{"formula": "fourfold vacancy beside Y in HfO2 at Δμ(O) = −3 eV", "xc": "r²SCAN (Freysoldt)", "thermal depth of the first trapped electron [eV]": 2.03, "relaxation energy for the first trapped electron [eV]": 1.05, "effective correlation energy U_eff [eV]": 0.662}